crystal; system; functional; remark; result
O-adsorbed Al(100) (θ = 6.3 O/nm², initially adsorbate-free surface); periodic surface cell, 1.27 nm² in area; r²SCAN+rVV10; "a rebuilt layer, which a real surface needn't reach; from a provisional projection"; "arithmetic mean of the O-Al ICOHP over added O atoms bonded to 3 Al -5.09 eV; ICOBI_avg (O–Al) for added O with 3 O–Al bonds 0.52"
O-adsorbed NiAl(110) (θ = 26.0 O/nm², initially adsorbate-free surface); periodic surface cell, 0.92 nm² in area; r²SCAN+rVV10; "a rebuilt layer, which a real surface needn't reach; from a provisional projection"; "bond-averaged O–Al ICOHP for added O with 3-fold Al coordination and at least one bonded Al more than 0.6 Å above it -5.64 eV; mean ICOBI per O–Al bond for added O coordinated to 3 Al and lying more than 0.6 Å below at least one of them 0.52"